Crystal, System, Method, Remark, Result
Al2O3 layer on the (0001) surface of Al0.25Ga0.75N, O atom (bonded to 3 Al at 1.78 to 2.05 Å; 2.3 Å from the defect's centre; 3.4 Å into the amorphous Al2O3 from the interface at the Ga face (0001) of Al0.25Ga0.75N) at an O vacancy (charge 0; 2.7 Å into the amorphous Al2O3 from the interface at the Ga face (0001) of Al0.25Ga0.75N) in a stack, r2SCAN ΔSCF on HSE06 geometries, atoms' shifts narrowly missed their lab check; one small model of the interface; the glass has partly ordered; atoms move off their sites, ΔEB(O 1s) referenced to the average line position inside the a-Al2O3 layer without the defect -0.50 eV
amorphous Ga2O3, "O atom (neighbours Ga at 1.83 Å (which has 4 O), Ga at 1.89 Å (4 O), Ga at 1.98 Å (5 O); 2.41 Å from the defect) at interstitial H (charge -1; as H on metal; nearest metals Ga at 1.6 Å, Ga at 1.8 Å, Ga at 3.3 Å, Ga at 3.3 Å and Ga at 3.4 Å)", HSE06 ΔSCF on r2SCAN geometries, "not checked against measurements; a learned potential made the glass; usually not the lowest form at this charge; without the cell's charged background, about 0.2 eV higher per unit of positive charge", core-electron binding energy shift ΔCEBE of O 1s from the O mean in the defect-free film -0.34 eV
amorphous oxide of Ga and Zn in the atomic ratio 1:2, "O atom (neighbours Zn at 1.88 Å (which has 4 O), Zn at 1.89 Å (3 O), Zn at 1.91 Å (4 O); 3.21 Å from the defect) at an O vacancy (charge 0; the missing O was bonded to 1 Ga and 3 Zn; nearest metals Zn at 1.6 Å, Zn at 1.7 Å, Ga at 1.8 Å, Zn at 2.3 Å and Zn at 3.5 Å)", r2SCAN ΔSCF, not checked against measurements; a learned potential made the glass, core-electron binding energy shift ΔCEBE of O 1s from the O mean in the defect-free film -0.73 eV
amorphous oxide of In and Ga in the atomic ratio 1:2, "O atom (of a hydroxyl; neighbours Ga at 1.90 Å (which has 4 O), Ga at 1.95 Å (5 O); H at 1.002 Å; 1.0 Å from the defect) at interstitial H (charge +1; as a hydroxyl; nearest metals Ga at 2.2 Å, Ga at 2.4 Å, Ga at 2.5 Å, In at 2.9 Å and Ga at 3.3 Å)", LAK ΔSCF on r2SCAN geometries, "a learned potential made the glass; without the cell's charged background, about 0.2 eV higher per unit of positive charge", core-electron binding energy shift ΔCEBE of O 1s from the O mean in the defect-free film 1.55 eV
amorphous HfO2 on amorphous SiO2, O atom (bonded to 1 H at 0.97 Å and 3 Hf at 2.21 to 2.83 Å; bonded to the added H; 1.8 Å into the amorphous HfO2 from the interface) at an O vacancy with added H (charge +3; 0.9 Å into the amorphous HfO2 from the interface) in a stack, HSE06 ΔSCF, atoms' shifts narrowly missed their lab check; one small model of the interface; includes a wider rearrangement of the stack; atoms move off their sites; the passivant doesn't stay bonded at the defect, O 1s BE shift vs. the same atom without the defect 2.34 eV
SiO2 on 4H-SiC(1-100), O atom (bonded to 1 C at 1.18 Å; bonded to the added C; 2.0 Å into the amorphous SiO2 from the interface) at interstitial C (charge -1; spin moment 1 μB; 1.1 Å into the amorphous SiO2 from the interface) in a stack, HSE06 ΔSCF, atoms' shifts narrowly missed their lab check; one small model of the interface; the mean of any spin-split line; includes a wider rearrangement of the stack; atoms move off their sites, ΔEB(O 1s) referenced to the average line position inside the a-SiO2 layer without the defect -0.59 eV
(2×1)-reconstructed Si(100) surface with each dimer atom capped by one Br, "O atom (in Cl2MoO2; bonded to Mo, and to Si of the surface) of reacted MoO2Cl2 (turned into BrCl2MoO2 (with Br from the slab, on Si)), surface coverage 0.85 nm⁻²", r2SCAN ΔSCF on r2SCAN+rVV10 geometries, "not checked against measurements; other products may be lower; less sure, as electrons probably drifted into a level that the hole pulls down", chemical shift ΔEb of the oxygen 1s binding energy relative to oxygen bonded to molybdenum in MoO2Cl2 vapour -2.12 eV; final-state component ΔE_final of the O 1s shift from O bonded to Mo in MoO2Cl2 gas -2.03 eV
amorphous In-Ga-Zn oxide (In:Ga:Zn = 3:2:1), hydroxyl's O at interstitial H (charge -1; with two electrons trapped on metals), HSE06 ΔSCF on r2SCAN geometries, "a learned potential made the glass; without the cell's charged background, about 0.2 eV higher per unit of positive charge; most sites may ionize in a larger cell; some sites aren't minima in HSE06; some sites include a lasting rearrangement of the glass; most sites are probably less stable than at charge +1", "ΔEB(O 1s) relative to the O average in the defect-free film (mean of 32 sites) 1.12 eV; ΔBE(O 1s) relative to the O mean in the defect-free film (min of 32 sites) 0.35 eV; ΔBE(O 1s) relative to the O mean in the defect-free film (max of 32 sites) 2.40 eV; O 1s XPS binding energy shift from the oxygen average of the defect-free film, mean of the 9 sites coordinated to 2 In and 1 Ga 1.27 eV; O 1s XPS binding energy shift from the oxygen average of the defect-free film, mean of the 3 sites coordinated to 2 In and 1 Zn 1.21 eV; O 1s core-level shift (CLS) averaged over the 3 sites with 3 In as bonded neighbours and referenced to the mean O binding energy in the defect-free film 1.03 eV"
"β-Si3N4(0001) (6.0 NH2/nm², 6.0 NH/nm²)", "O atom (bonded to C and Ti; accepting an H bond from N; one of 4 alike) of intact adsorbed Ti(OiPr)4, surface coverage 0.67 nm⁻²", PBEsol ΔSCF on r2SCAN+rVV10 geometries, not checked against measurements, "O 1s CLS relative to the O bonded to C and Ti in gas-phase titanium(IV) isopropoxide, Ti(OiPr)4 -1.48 eV"
amorphous Al2O3 film on amorphous InGaZnO4, O atom (bonded to 3 In at 2.06 to 2.19 Å and 1 Zn at 2.13 Å; 3.3 Å from the defect's centre; 5.1 Å into the amorphous InGaZnO4 from the interface) at an O vacancy with added N (charge -1; 2.5 Å into the amorphous InGaZnO4 from the interface) in a stack, PBEsol ΔSCF on HSE06 geometries, atoms' shifts narrowly missed their lab check; one small model of the interface; includes a wider rearrangement of the stack, ΔEB(O 1s) referenced to the average line position inside the a-InGaZnO4 layer without the defect -0.15 eV; initial-state contribution to the O 1s core-level shift relative to the mean line position inside defect-free amorphous InGaZnO4 -0.10 eV; screening contribution to the O 1s binding-energy shift with respect to the average inside the a-InGaZnO4 without the defect -0.05 eV
amorphous HfO2 film on amorphous In3GaZn2O8, "O atom (bonded to 1 H at 0.96 Å, 1 Zn at 2.04 Å, 1 Hf at 2.16 Å and 1 In at 2.28 Å; bonded to the added H; 1.2 Å into the amorphous In3GaZn2O8 from the interface) at an O vacancy with added NH (charge +2; 0.4 Å into the amorphous In3GaZn2O8 from the interface) in a stack", r2SCAN ΔSCF on HSE06 geometries, atoms' shifts narrowly missed their lab check; one small model of the interface; includes a wider rearrangement of the stack; the passivant doesn't stay bonded at the defect; a lower structure may be missing, ΔEB(O 1s) referenced to the average line position inside the a-In3GaZn2O8 layer without the defect 1.89 eV
amorphous HfO2 on amorphous InGa3Zn2O8, O atom (bonded to 1 O at 1.46 Å and 3 Hf at 2.11 to 2.28 Å; 3.6 Å from the defect's centre; 3.8 Å into the amorphous HfO2 from the interface) at an O vacancy with added 2 F (charge +2; 1.5 Å into the amorphous HfO2 from the interface) in a stack, HSE06 ΔSCF, atoms' shifts narrowly missed their lab check; one small model of the interface; includes a wider rearrangement of the stack, ΔEB(O 1s) referenced to the average line position inside the a-HfO2 layer without the defect 3.45 eV
amorphous HfO2 film on amorphous InGaZn4O7, O atom (bonded to 3 Hf at 1.96 to 2.17 Å; 3.1 Å from the defect's centre; 5.8 Å into the amorphous HfO2 from the other interface) at an O vacancy (charge +2; 3.7 Å into the amorphous HfO2 from the interface) in a stack, PBEsol ΔSCF on HSE06 geometries, atoms' shifts narrowly missed their lab check; one small model of the interface; includes a wider rearrangement of the stack; atoms move off their sites; the defect has rebonded away from its first site, O 1s BE shift vs. the same atom without the defect 0.52 eV; ΔEB^initial(O 1s) vs. the same atom without the defect 0.42 eV; final-state (screening) contribution to the O 1s binding energy shift relative to the same atom in the defect-free structure 0.10 eV
amorphous oxide of In and Ga in the atomic ratio 1:5, "O atom (neighbours Ga at 1.88 Å (which has 5 O), Ga at 1.96 Å (5 O), In at 2.19 Å (6 O), In at 2.33 Å (6 O)), no defects, quench #4", LAK ΔSCF on r2SCAN geometries, not checked against measurements; a learned potential made the glass, core-electron binding energy shift ΔCEBE of O 1s from the O mean in the defect-free film 0.00 eV
TiN(111)/amorphous HfO2/TiN(111) with an excess of 5.2 O atoms nm⁻², O atom (bonded to 1 Hf at 2.09 Å and 3 Ti at 2.12 to 2.19 Å; 1.3 Å outside the electrode's outer plane) in a stack, r2SCAN ΔSCF, "atoms' shifts narrowly missed their lab check; one small model of the interface; the stack has a lower, rebuilt form; the shift's zero is unsure by a few tenths of an eV", ΔBE(O 1s) vs. the mean in amorphous HfO2 at 3–5.5 Å from the metal -0.51 eV
amorphous SiO2 between Ru(0001) electrodes with 1.1 more O per nm², O atom (bonded to 1 Si at 1.57 Å and 1 La at 2.19 Å with an angle of 148°; bonded to the added La; 3.7 Å into the amorphous SiO2 from the electrode's outer plane) at La on Si's site (2.8 Å into the amorphous SiO2 from the electrode's outer plane) in a stack, r2SCAN ΔSCF, atoms' shifts narrowly missed their lab check; one small model of the interface, O 1s BE shift vs. the same atom without the defect -1.94 eV